* Al<sub>2</sub>LiSc<sub>3</sub> (P4/mmm): hybrid DFT (HSE06) lowest optical phonon at the zone centre (negative if imaginary) 118.9 cm⁻¹
* AlMg<sub>2</sub>NaS<sub>4</sub> (I-42m): vdW-DF3-opt2 lowest optical phonon at the zone centre (negative if imaginary) 107.8 cm⁻¹
* HgCd<sub>3</sub>S<sub>2</sub>Se<sub>2</sub> (R3m): DFT (LDA) lowest optical phonon at the zone centre (negative if imaginary) 22.11 cm⁻¹
* Pb<sub>2</sub>AlIn (P4/mmm): DFT (LDA) lowest optical phonon at the zone centre (negative if imaginary) 39.92 cm⁻¹
* GaSc<sub>2</sub>YN<sub>4</sub> (Pmm2), at the lattice parameters of YIn<sub>2</sub>GaN<sub>4</sub>: hybrid DFT (HSE06) lowest optical phonon at the zone centre (negative if imaginary) 121.8 cm⁻¹
* LaTiPt2Zn (I-4m2), +1.5% biaxial strain in the (100) plane: DFT (r2SCAN) lowest optical phonon at the zone centre (negative if imaginary) 74.18 cm⁻¹
* In<sub>2</sub>ScAlN<sub>4</sub> (I4/mmm), P = 8 GPa: hybrid DFT (HSE06) lowest optical phonon at the zone centre (negative if imaginary) -147.0 cm⁻¹
* Ba2HfTaO6 (Fm-3m): DFT (PBEsol) lowest optical phonon at the zone centre (negative if imaginary) 108.1 cm⁻¹, electron-phonon coupling constant λ 0.202, electrons' mean free path at 300 K 14.35 nm
* CuIrHf (Cmcm), (010)-plane biaxial strain: -0.8%: hybrid DFT (HSE06) lowest optical phonon at the zone centre (negative if imaginary) 83.46 cm⁻¹
* Zr<sub>3</sub>GeO<sub>8</sub> (P-43m): rigid-ion Morse (force field) lowest optical phonon at the zone centre (negative if imaginary) -60.49 cm⁻¹
* Zn<sub>2</sub>CdMgO<sub>4</sub> (R3m): DFT (r2SCAN) lowest optical phonon at the zone centre (negative if imaginary) 41.30 cm⁻¹, mean lattice thermal conductivity at 300 K 14.80 W/(m K), lattice thermal conductivity across the c axis at 300 K 19.08 W/(m K), mean lattice thermal conductivity at 300 K with a single isotope of each element 15.80 W/(m K)
* A15 IrTi<sub>3</sub>, (001)-plane biaxial strain: +3.6%: hybrid DFT (HSE06) lowest optical phonon at the zone centre (negative if imaginary) 86.30 cm⁻¹
* ZrBaN<sub>2</sub>O<sub>8</sub> (P-3m1): DFT (PBEsol) lowest optical phonon at the zone centre (negative if imaginary) -143.1 cm⁻¹, mean electronic relative permittivity 3.590, long-wavelength refractive index (mean over directions) 1.895, birefringence (extraordinary less ordinary index) -0.047
* HfMoNiSi2 (I-4m2): DFT (r2SCAN) lowest optical phonon at the zone centre (negative if imaginary) 73.38 cm⁻¹
* Sr<sub>5</sub>AsP<sub>7</sub> (Cm): PET-OMat-S (machine-learned potential) lowest optical phonon at the zone centre (negative if imaginary) 45.65 cm⁻¹
* VSb2 (I4/mcm), -3% biaxial strain in the (110) plane, other dimensions held: DFT (PBEsol) lowest optical phonon at the zone centre (negative if imaginary) 116.8 cm⁻¹
* CdScRbF<sub>6</sub> (P312): DFT (PBEsol) lowest optical phonon at the zone centre (negative if imaginary) 68.60 cm⁻¹, mean electronic relative permittivity 2.114, long-wavelength refractive index (mean over directions) 1.454, birefringence (extraordinary less ordinary index) -0.077
* GaRu<sub>2</sub>Ti<sub>3</sub> (P4/mmm), at the lattice parameters of Ti<sub>3</sub>Fe<sub>2</sub>Ga: hybrid DFT (HSE06) lowest optical phonon at the zone centre (negative if imaginary) 129.8 cm⁻¹
* SnAuNi (I4/mmm), -0.75% [100] uniaxial strain: DFT (r2SCAN) lowest optical phonon at the zone centre (negative if imaginary) 61.09 cm⁻¹
* In<sub>2</sub>Au<sub>2</sub>MgCa (P-3m1): PET-MAD-S 1.6 (machine-learned potential) lowest optical phonon at the zone centre (negative if imaginary) 42.98 cm⁻¹
* In<sub>2</sub>SiO (I-42d): hybrid DFT (HSE06) lowest optical phonon at the zone centre (negative if imaginary) 64.14 cm⁻¹
* CuSrSeF (P4/nmm), [110] axis strained by +2%, remaining dimensions unchanged: DFT (r2SCAN) lowest optical phonon at the zone centre (negative if imaginary) 31.79 cm⁻¹
* CaGe<sub>3</sub>S<sub>4</sub> (Pm), (010)-plane biaxial strain: +2.4%: rVV10 lowest optical phonon at the zone centre (negative if imaginary) 37.75 cm⁻¹
* Ga5AlP4As2 (P3m1): GFN1-xTB (tight binding) lowest optical phonon at the zone centre (negative if imaginary) 33.21 cm⁻¹